With HSE, we obtain for cation-deficient wurtzite Al0.75Sc0.25N with 4.17% of cation sites vacant to compensate Ti on 12.5% of cation sites (stress-free, Al28Sc12Ti6N48 SQS supercell, one configuration) a static permittivity perpendicular to c (at fixed strain) of 10.18 and a static permittivity along c (at fixed strain) of 19.69.
Calculations on (Ca, Nb)-codoped w-GaN with Ca on 33.3% and Nb on 16.7% of cation sites (stress-free, Ga24Ca16Nb8N48 SQS supercell, one configuration) with r²SCAN (remark: not checked against measurements) yield a static permittivity perpendicular to c (at fixed strain) of 13.55 and a static permittivity along c (at fixed strain) of 17.36.
Calculations on (Zn, Zr)-codoped w-AlN with Zn on 16.7% and Zr on 16.7% of cation sites ((0001) film, in-plane biaxial strain 0%, a single quasi-random Al32Zn8Zr8N48 configuration) with r²SCAN (remark: not checked against measurements) yield a static permittivity perpendicular to c (at fixed strain) of 10.10 and a static permittivity along c (at fixed strain) of 13.90.
Calculations on wurtzite GaN with La on 8.33% of the cation sites (stress-free, one quasi-random Ga44La4N48 cell) with r²SCAN+rVV10 (remark: not checked against measurements) yield a static permittivity perpendicular to c (at fixed strain) of 11.13 and a static permittivity along c (at fixed strain) of 12.43.
With GGA-PBEsol, we obtain for wz-GaN with a cation-site La concentration of 8.33% ((0001) film, in-plane biaxial strain -3%, a single quasi-random Ga44La4N48 configuration) (remark: not checked against measurements) a static permittivity perpendicular to c (at fixed strain) of 11.18 and a static permittivity along c (at fixed strain) of 12.84.
With HSE, we obtain for cation-deficient wurtzite ZnO with 4.17% of cation sites vacant to compensate Si on 4.17% of cation sites (stress-free, Zn44Si2O48 SQS supercell, one configuration) (remark: not checked against measurements) a static permittivity perpendicular to c (at fixed strain) of 8.32 and a static permittivity along c (at fixed strain) of 9.61.
Calculations on wz-Al0.75Sc0.25N with a cation-site Lu concentration of 2.08% (stress-free, Al35Sc12LuN48 SQS supercell, one configuration) with LDA yield a static permittivity perpendicular to c (at fixed strain) of 9.50 and a static permittivity along c (at fixed strain) of 12.74.
Calculations on (Be, Sn)-codoped w-AlN with Be on 8.33% and Sn on 8.33% of cation sites (stress-free, Al40Be4Sn4N48 SQS supercell, one configuration) with LDA yield a static permittivity perpendicular to c (at fixed strain) of 8.87 and a static permittivity along c (at fixed strain) of 10.70.
Calculations on wz-Al0.75Sc0.25N with a cation-site In concentration of 4.17% (stress-free, Al34Sc12In2N48 SQS supercell, one configuration) with r²SCAN yield a static permittivity perpendicular to c (at fixed strain) of 9.24 and a static permittivity along c (at fixed strain) of 12.01.
Calculations on wurtzite GaN ((0001) film at -2% biaxial strain) with r²SCAN+rVV10 (remark: not checked against measurements) yield a static permittivity perpendicular to c (at fixed strain) of 9.04 and a static permittivity along c (at fixed strain) of 10.30.
With HSE, we obtain for wz-Ga0.75Sc0.25N with a cation-site Al concentration of 25% (stress-free, Ga24Sc12Al12N48 SQS supercell, one configuration) (remark: not checked against measurements) a static permittivity perpendicular to c (at fixed strain) of 9.65 and a static permittivity along c (at fixed strain) of 12.07.
With HSE, we obtain for wurtzite Al0.75Sc0.25N with Zn on 4.17% of the cation sites and Zr on 4.17% of the cation sites (stress-free, one quasi-random Al32Sc12Zr2Zn2N48 cell) a static permittivity perpendicular to c (at fixed strain) of 9.37 and a static permittivity along c (at fixed strain) of 12.82.
With LDA, we obtain for wz-Ga0.75Sc0.25N with a cation-site B concentration of 12.5% (stress-free, Ga30Sc12B6N48 SQS supercell, one configuration) (remark: not checked against measurements) a static permittivity perpendicular to c (at fixed strain) of 13.32 and a static permittivity along c (at fixed strain) of 14.91.
Calculations on wz-AlN with a cation-site In concentration of 33.3% ((0001) film, in-plane biaxial strain +2%, a single quasi-random Al32In16N48 configuration) with LDA (remark: not checked against measurements) yield a static permittivity perpendicular to c (at fixed strain) of 9.86 and a static permittivity along c (at fixed strain) of 11.28.
With LDA, we obtain for wurtzite Al0.75Sc0.25N with Zr on 18.8% of the cation sites and compensating vacancies on 6.25% of the cation sites (stress-free, one quasi-random Al24Sc12Zr9N48 cell) a static permittivity perpendicular to c (at fixed strain) of 11.56 and a static permittivity along c (at fixed strain) of 31.69.
Calculations on Sc-substituted wurtzite AlN (16.7% of all cation sites) with substitution limited to every second c-plane cation layer (no applied stress or strain, modeled with an Al40Sc8N48 cell) with GGA-PBEsol yield a static permittivity perpendicular to c (at fixed strain) of 9.22 and a static permittivity along c (at fixed strain) of 11.23.
With LDA, we obtain for wurtzite GaN with Mg on 25% of the cation sites and Zr on 25% of the cation sites (stress-free, one quasi-random Ga24Mg12Zr12N48 cell) (remark: not checked against measurements) a static permittivity perpendicular to c (at fixed strain) of 11.41 and a static permittivity along c (at fixed strain) of 16.98.
Calculations on cation-deficient wurtzite AlN with 4.17% of cation sites vacant to compensate Zr on 12.5% of cation sites (stress-free, Al40Zr6N48 SQS supercell, one configuration) with r²SCAN yield a static permittivity perpendicular to c (at fixed strain) of 8.91 and a static permittivity along c (at fixed strain) of 13.15.
With LDA, we obtain for O-doped wurtzite AlN with O on 6.25% of anion sites and charge-compensating vacancies on 2.08% of cation sites (no applied stress or strain, modeled with an Al47N45O3 cell) a static permittivity perpendicular to c (at fixed strain) of 7.85 and a static permittivity along c (at fixed strain) of 9.63.
With HSE, we obtain for (Mg, Hf)-codoped w-Al0.75Sc0.25N with Mg on 8.33% and Hf on 8.33% of cation sites (stress-free, Al28Sc12Hf4Mg4N48 SQS supercell, one configuration) a static permittivity perpendicular to c (at fixed strain) of 9.30 and a static permittivity along c (at fixed strain) of 13.58.
Calculations on wurtzite-type ZnO containing 4.17 at.% substitutional sulfur on an anion basis (no applied stress or strain, modeled with a Zn48O46S2 cell) with HSE (remark: not checked against measurements) yield a static permittivity perpendicular to c (at fixed strain) of 8.30 and a static permittivity along c (at fixed strain) of 9.28.
Calculations on wz-ZnO with a cation-site Mg concentration of 33.3% ((0001) film, in-plane biaxial strain +2%, a single quasi-random Zn32Mg16O48 configuration) with GGA-PBEsol (remark: not checked against measurements) yield a static permittivity perpendicular to c (at fixed strain) of 8.31 and a static permittivity along c (at fixed strain) of 9.76.
With HSE, we obtain for wurtzite AlN co-doped with 2.08% C and 2.08% O on the anion sublattice (no applied stress or strain, modeled with an Al48CN46O cell) a static permittivity perpendicular to c (at fixed strain) of 7.73 and a static permittivity along c (at fixed strain) of 9.61.
Calculations on wurtzite Al0.75Sc0.25N with As on 2.08% of the anion sites (stress-free, one quasi-random Al36Sc12N47As cell) with LDA yield a static permittivity perpendicular to c (at fixed strain) of 9.70 and a static permittivity along c (at fixed strain) of 13.12.
Calculations on (Ca, Hf)-codoped w-GaN with Ca on 12.5% and Hf on 12.5% of cation sites (stress-free, Ga36Ca6Hf6N48 SQS supercell, one configuration) with GGA-PBEsol (remark: not checked against measurements) yield a static permittivity perpendicular to c (at fixed strain) of 11.35 and a static permittivity along c (at fixed strain) of 13.40.
Calculations on wurtzite GaN with Mg on 16.7% of the cation sites and Ti on 16.7% of the cation sites (stress-free, one quasi-random Ga32Mg8Ti8N48 cell) with GGA-PBEsol (remark: not checked against measurements) yield a static permittivity perpendicular to c (at fixed strain) of 11.51 and a static permittivity along c (at fixed strain) of 13.41.
Calculations on wz-ZnO with a cation-site Mg concentration of 58.3% (stress-free, Mg28Zn20O48 SQS supercell, one configuration) with r²SCAN (remark: not checked against measurements) yield a static permittivity perpendicular to c (at fixed strain) of 6.49 and a static permittivity along c (at fixed strain) of 7.60.
Calculations on (Be, Ge)-codoped w-AlN with Be on 8.33% and Ge on 8.33% of cation sites (stress-free, Al40Be4Ge4N48 SQS supercell, one configuration) with HSE yield a static permittivity perpendicular to c (at fixed strain) of 8.19 and a static permittivity along c (at fixed strain) of 9.72.
Calculations on wz-GaN with a cation-site In concentration of 8.33% ((0001) film, in-plane biaxial strain +2%, a single quasi-random Ga44In4N48 configuration) with r²SCAN (remark: not checked against measurements) yield a static permittivity perpendicular to c (at fixed strain) of 10.59 and a static permittivity along c (at fixed strain) of 11.23.
Calculations on (Li, Si)-codoped w-AlN with Li on 12.5% and Si on 25% of cation sites (stress-free, Al30Si12Li6N48 SQS supercell, one configuration) with HSE yield a static permittivity perpendicular to c (at fixed strain) of 8.18 and a static permittivity along c (at fixed strain) of 9.59.
Calculations on wz-Al0.83Sc0.17N with a cation-site Y concentration of 8.33% (stress-free, Al36Sc8Y4N48 SQS supercell, one configuration) with r²SCAN yield a static permittivity perpendicular to c (at fixed strain) of 9.31 and a static permittivity along c (at fixed strain) of 12.17.
With r²SCAN, we obtain for (Zn, Ti)-codoped w-Al0.75Sc0.25N with Zn on 8.33% and Ti on 8.33% of cation sites (stress-free, Al28Sc12Ti4Zn4N48 SQS supercell, one configuration) a static permittivity perpendicular to c (at fixed strain) of 10.13 and a static permittivity along c (at fixed strain) of 14.08.